First-principles data

When Nb4B3C2 (Cmcm) (r2SCAN cell and atomic positions, with b > a > c) is calculated with PBEsol, the resistivity–mean free path product for transport along a, constant-λ approximation is 16.5 ×10⁻¹⁶ Ω m², the ρ₀λ product along b (constant mean free path approximation) is 61.2 ×10⁻¹⁶ Ω m², the ρλ along the c axis at constant λ is 15.6 ×10⁻¹⁶ Ω m² and the resistivity × mean free path (constant MFP, based on direction-averaged conductivity) is 21.2 ×10⁻¹⁶ Ω m².
We ran r2SCAN on B31 rhodium silicide (remark: not checked against measurements) and found that its resistivity–mean free path product for transport along a, constant-λ approximation is 109 ×10⁻¹⁶ Ω m², its ρ₀λ product along b (constant mean free path approximation) is 15.8 ×10⁻¹⁶ Ω m², its ρλ along the c axis at constant λ is 30.5 ×10⁻¹⁶ Ω m² and its (ρ₀λ)_avg, average over transport directions, constant mean free path is 28.5 ×10⁻¹⁶ Ω m².
When Y2CH2 (P-3m1) (r2SCAN-relaxed structure) is calculated with LAK (remark: its Fermi surface is small, so slight doping could change this greatly), the resistivity–mean free path product for transport along a, constant-λ approximation is 326 ×10⁻¹⁶ Ω m², the ρλ along the c axis at constant λ is 239 ×10⁻¹⁶ Ω m² and the resistivity × mean free path (constant MFP, based on direction-averaged conductivity) is 291 ×10⁻¹⁶ Ω m².
We ran LAK on B2 TlLi (r2SCAN-relaxed structure) and found that its ρ₀λ figure of merit in the constant-mean-free-path approximation is 8.60 ×10⁻¹⁶ Ω m².
We ran HSE06 on Zn4Pt4La3 (Immm) (r2SCAN-optimized geometry with lattice parameters a < b < c) and found that its resistivity–mean free path product for transport along a, constant-λ approximation is 13.6 ×10⁻¹⁶ Ω m², its ρ₀λ product along b (constant mean free path approximation) is 18.7 ×10⁻¹⁶ Ω m², its ρλ along the c axis at constant λ is 26.8 ×10⁻¹⁶ Ω m² and its resistivity × mean free path (constant MFP, based on direction-averaged conductivity) is 18.3 ×10⁻¹⁶ Ω m².
We ran HSE06 on Lu5Ge3C (P63/mcm) (r2SCAN-relaxed structure) and found that its resistivity–mean free path product for transport along a, constant-λ approximation is 55.8 ×10⁻¹⁶ Ω m², its ρλ along the c axis at constant λ is 14.7 ×10⁻¹⁶ Ω m² and its resistivity × mean free path (constant MFP, based on direction-averaged conductivity) is 28.8 ×10⁻¹⁶ Ω m².
When RuLu (Pm-3m) is calculated with r2SCAN (remark: not checked against measurements), the ρ₀λ figure of merit in the constant-mean-free-path approximation is 7.02 ×10⁻¹⁶ Ω m².
We ran r²SCAN + spin-orbit coupling on Ca3Ga5 (Cmcm) (r2SCAN structure, axes a < b < c) and found that its resistivity–mean free path product for transport along a, constant-λ approximation is 18.1 ×10⁻¹⁶ Ω m², its ρ₀λ product along b (constant mean free path approximation) is 66.3 ×10⁻¹⁶ Ω m², its ρλ along the c axis at constant λ is 45.0 ×10⁻¹⁶ Ω m² and its resistivity × mean free path (constant MFP, based on direction-averaged conductivity) is 32.4 ×10⁻¹⁶ Ω m².
When Zr5CuSb3 (P63/mcm) (r2SCAN structure) is calculated with HSE06, the resistivity–mean free path product for transport along a, constant-λ approximation is 41.0 ×10⁻¹⁶ Ω m², the ρλ along the c axis at constant λ is 12.9 ×10⁻¹⁶ Ω m² and the resistivity × mean free path (constant MFP, based on direction-averaged conductivity) is 23.7 ×10⁻¹⁶ Ω m².
We ran LAK on CsCl-type TlLa (Pm-3m) (r2SCAN-relaxed structure) and found that its ρ₀λ figure of merit in the constant-mean-free-path approximation is 25.8 ×10⁻¹⁶ Ω m².
When In5RhLa (P4/mmm) (r2SCAN-relaxed structure) is calculated with HSE06, the resistivity–mean free path product for transport along a, constant-λ approximation is 17.0 ×10⁻¹⁶ Ω m², the ρλ along the c axis at constant λ is 25.9 ×10⁻¹⁶ Ω m² and the resistivity × mean free path (constant MFP, based on direction-averaged conductivity) is 19.2 ×10⁻¹⁶ Ω m².
When strontium digallide (P6/mmm) (r2SCAN-relaxed structure) is calculated with r²SCAN + spin-orbit coupling, the resistivity–mean free path product for transport along a, constant-λ approximation is 17.3 ×10⁻¹⁶ Ω m², the ρλ along the c axis at constant λ is 39.4 ×10⁻¹⁶ Ω m² and the resistivity × mean free path (constant MFP, based on direction-averaged conductivity) is 21.3 ×10⁻¹⁶ Ω m².
When Ir2CaB2 (Fddd) (r2SCAN-optimized geometry with lattice parameters a < b < c) is calculated with r2SCAN, the resistivity–mean free path product for transport along a, constant-λ approximation is 47.6 ×10⁻¹⁶ Ω m², the ρ₀λ product along b (constant mean free path approximation) is 27.4 ×10⁻¹⁶ Ω m², the ρλ along the c axis at constant λ is 62.1 ×10⁻¹⁶ Ω m² and the resistivity × mean free path (constant MFP, based on direction-averaged conductivity) is 40.8 ×10⁻¹⁶ Ω m².
We ran HSE06 on zirconium monobromide (R-3m) (r2SCAN-relaxed structure) (remark: without dispersion, so weakly bound layers or chains may lie too far apart; its Fermi surface is small, so slight doping could change this greatly; it has a gap, or nearly one, in some functional, so may be no metal) and found that its resistivity–mean free path product for transport along a, constant-λ approximation is 301 ×10⁻¹⁶ Ω m², its ρλ along the c axis at constant λ is 19200 ×10⁻¹⁶ Ω m² and its resistivity × mean free path (constant MFP, based on direction-averaged conductivity) is 448 ×10⁻¹⁶ Ω m².
When Al2BaSi2 (Cmcm) (r²SCAN meta-GGA geometry, axes labelled b, c, a from longest to shortest) is calculated with HSE06, the resistivity–mean free path product for transport along a, constant-λ approximation is 48.0 ×10⁻¹⁶ Ω m², the ρ₀λ product along b (constant mean free path approximation) is 57.3 ×10⁻¹⁶ Ω m², the ρλ along the c axis at constant λ is 101 ×10⁻¹⁶ Ω m² and the resistivity × mean free path (constant MFP, based on direction-averaged conductivity) is 62.3 ×10⁻¹⁶ Ω m².
When yttrium hexaboride (Pm-3m) (r2SCAN-relaxed structure) is calculated with PBEsol, the ρ₀λ figure of merit in the constant-mean-free-path approximation is 15.6 ×10⁻¹⁶ Ω m².
We ran HSE06 on V2Al5Ge5 (Cmcm) (r2SCAN structure, axes a < c < b) and found that its resistivity–mean free path product for transport along a, constant-λ approximation is 50.5 ×10⁻¹⁶ Ω m², its ρ₀λ product along b (constant mean free path approximation) is 28.0 ×10⁻¹⁶ Ω m², its ρλ along the c axis at constant λ is 26.7 ×10⁻¹⁶ Ω m² and its resistivity × mean free path (constant MFP, based on direction-averaged conductivity) is 32.3 ×10⁻¹⁶ Ω m².
We ran PBEsol on Cd2Ba3Sb4 (C2/m) (relaxed using the r2SCAN functional, b the shortest axis and a the longest) (remark: without dispersion, so weakly bound layers or chains may lie too far apart) and found that its resistivity × mean free path (constant MFP, based on direction-averaged conductivity) is 127 ×10⁻¹⁶ Ω m².
When OsLaSi3 (I4mm) (r2SCAN-relaxed structure) is calculated with HSE06, the resistivity–mean free path product for transport along a, constant-λ approximation is 23.0 ×10⁻¹⁶ Ω m², the ρλ along the c axis at constant λ is 12.6 ×10⁻¹⁶ Ω m² and the resistivity × mean free path (constant MFP, based on direction-averaged conductivity) is 18.0 ×10⁻¹⁶ Ω m².
We ran PBEsol on BaGe3 (P63/mmc) (r2SCAN-relaxed structure) and found that its resistivity–mean free path product for transport along a, constant-λ approximation is 41.9 ×10⁻¹⁶ Ω m², its ρλ along the c axis at constant λ is 8.06 ×10⁻¹⁶ Ω m² and its resistivity × mean free path (constant MFP, based on direction-averaged conductivity) is 17.5 ×10⁻¹⁶ Ω m².
When MgCu4Sn (F-43m) (r2SCAN structure) is calculated with PBEsol, the ρ₀λ figure of merit in the constant-mean-free-path approximation is 22.1 ×10⁻¹⁶ Ω m².
When AlB2-type ScB2 (P6/mmm) (r2SCAN structure) is calculated with HSE06, the resistivity–mean free path product for transport along a, constant-λ approximation is 11.0 ×10⁻¹⁶ Ω m², the ρλ along the c axis at constant λ is 12.6 ×10⁻¹⁶ Ω m² and the resistivity × mean free path (constant MFP, based on direction-averaged conductivity) is 11.5 ×10⁻¹⁶ Ω m².
When hexagonal ReB2 (P63/mmc) is calculated with r2SCAN (remark: not checked against measurements), the resistivity–mean free path product for transport along a, constant-λ approximation is 17.7 ×10⁻¹⁶ Ω m², the ρλ along the c axis at constant λ is 6.33 ×10⁻¹⁶ Ω m² and the (ρ₀λ)_avg, average over transport directions, constant mean free path is 11.1 ×10⁻¹⁶ Ω m².
We ran PBEsol on Cu2SrSi2 (I4/mmm) (r2SCAN-relaxed structure) and found that its resistivity–mean free path product for transport along a, constant-λ approximation is 14.1 ×10⁻¹⁶ Ω m², its ρλ along the c axis at constant λ is 10.1 ×10⁻¹⁶ Ω m² and its resistivity × mean free path (constant MFP, based on direction-averaged conductivity) is 12.5 ×10⁻¹⁶ Ω m².